formula  space group  case  method  remark  result
In2VO5  Cmcm  -  PBEsol+DMFT  -  largest lasting moment of a d shell in the paramagnet 0.984 μB; largest instantaneous moment of a d shell 1.528 μB
niobium dioxide  P2₁/c, #14  (001) surface plane, 7.6-Å-thick slab  PBEsol+DMFT  -  largest lasting moment of a d shell in the paramagnet 0.287 μB; largest instantaneous moment of a d shell 1.464 μB; mass enhancement of the quasiparticles 1.332
Zr₂TaRh  P4/mmm, #123  (110) surface plane, 4.6-Å-thick slab  PBEsol+DMFT  -  largest lasting moment of a d shell in the paramagnet 0.042 μB; largest instantaneous moment of a d shell 1.249 μB; mass enhancement of the quasiparticles 1.013
Cr2S3Se  P3m1  neutral Se-on-Cr antisite (next to 3 S and 3 Se), 24-atom cell  PBEsol+DMFT  -  largest lasting moment of a d shell in the paramagnet 1.439 μB; largest instantaneous moment of a d shell 2.358 μB
TiV₂WSi₂  Pm, #6  -  PBEsol+DMFT  -  largest lasting moment of a d shell in the paramagnet 0.289 μB; largest instantaneous moment of a d shell 1.887 μB; mass enhancement of the quasiparticles 1.201
Mg₂TiAu₃  P4/mmm, #123  -  PBEsol+DMFT  -  largest lasting moment of a d shell in the paramagnet 0.648 μB; largest instantaneous moment of a d shell 1.752 μB; mass enhancement of the quasiparticles 1.517
orthorhombic vanadium pentoxide  Pmmn, #59  substitutional ruthenium on the vanadium site, on 1 of 8 sublattice sites  PBEsol+DMFT  -  largest lasting moment of a d shell in the paramagnet 0.711 μB; largest instantaneous moment of a d shell 1.585 μB
LaFe₅Al₇  C2, #5  substitutional gold on the iron site (next to 7 Al and 3 Fe), on 1 of 10 sublattice sites  PBEsol+DMFT  -  largest lasting moment of a d shell in the paramagnet 1.699 μB; largest instantaneous moment of a d shell 2.272 μB
CoMnS3  P21/m  (010) surface, 9.8 Å film  PBEsol+DMFT  -  largest lasting moment of a d shell in the paramagnet 2.086 μB; largest instantaneous moment of a d shell 2.654 μB
Hf3Ge2  P4/mbm  Co substituting for Hf (6-fold site), 16.7% Co  PBEsol+DMFT  -  largest lasting moment of a d shell in the paramagnet 0.297 μB; largest instantaneous moment of a d shell 1.467 μB
VIn₂AlO₆  R3, #146  -  PBEsol+DMFT  -  largest lasting moment of a d shell in the paramagnet 1.959 μB; largest instantaneous moment of a d shell 2.142 μB
Ni₂VS₄  Imma, #74  substitutional platinum on the nickel site (4-fold site), on 1 of 8 sublattice sites  PBEsol+DMFT  -  largest lasting moment of a d shell in the paramagnet 0.834 μB; largest instantaneous moment of a d shell 1.974 μB
Zr₂VTe₆  C2/m, #12  2D sheet, 2L  PBEsol+DMFT  -  largest lasting moment of a d shell in the paramagnet 1.801 μB; largest instantaneous moment of a d shell 2.401 μB; mass enhancement of the quasiparticles 2.615
BaIrRhO₆  P312, #149  -  PBEsol+DMFT  -  largest lasting moment of a d shell in the paramagnet 0.038 μB; largest instantaneous moment of a d shell 1.282 μB
Hf₄ZrRh  P4/mmm, #123  -  PBEsol+DMFT  -  largest lasting moment of a d shell in the paramagnet 0.058 μB; largest instantaneous moment of a d shell 1.224 μB
ZrCo₂Al  Fm3̄m, #225  substitutional hafnium on the zirconium site, on 1 of 8 sublattice sites  PBEsol+DMFT  -  largest lasting moment of a d shell in the paramagnet 0.386 μB; largest instantaneous moment of a d shell 1.431 μB
iron  Fm3̄m, #225  (111) surface plane, 11.8-Å-thick slab  PBEsol+DMFT  -  largest lasting moment of a d shell in the paramagnet 1.120 μB; largest instantaneous moment of a d shell 2.137 μB; mass enhancement of the quasiparticles 2.162
Ti₄V₂C₃N₃  P3m1, #156  neutral carbon-on-nitrogen antisite (site 2 of 3), supercell of 48 atoms  PBEsol+DMFT  doubtful: the cells may differ in a second way, such as a distortion that only some of them made, so their differences needn't come from the stated change  largest lasting moment of a d shell in the paramagnet 0.236 μB
MnFe3Co  Imm2  (110) surface, 6.0 Å film  PBEsol+DMFT  -  largest lasting moment of a d shell in the paramagnet 2.076 μB; largest instantaneous moment of a d shell 2.832 μB; mass enhancement of the quasiparticles 2.801
SrRuO3  I4/mcm  -  PBEsol+DMFT  -  largest lasting moment of a d shell in the paramagnet 1.195 μB; largest instantaneous moment of a d shell 1.843 μB
Nb₃Se  Pm3̄n, #223  -  PBEsol+DMFT  -  largest lasting moment of a d shell in the paramagnet 0.057 μB; largest instantaneous moment of a d shell 1.723 μB; mass enhancement of the quasiparticles 1.087
Sr₂Ni₂Sb₂N  P1̄, #2  -  PBEsol+DMFT  -  largest lasting moment of a d shell in the paramagnet 0.104 μB; largest instantaneous moment of a d shell 1.052 μB; mass enhancement of the quasiparticles 1.262
A15 V₃Au  -  substitutional antimony on the gold site, 12.5% Sb-doped  PBEsol+DMFT  -  largest lasting moment of a d shell in the paramagnet 0.525 μB; largest instantaneous moment of a d shell 1.984 μB
MgVCo₂  P4/mmm, #123  (110) surface plane, 8.1-Å-thick slab  PBEsol+DMFT  -  largest lasting moment of a d shell in the paramagnet 0.395 μB; largest instantaneous moment of a d shell 2.020 μB; mass enhancement of the quasiparticles 1.562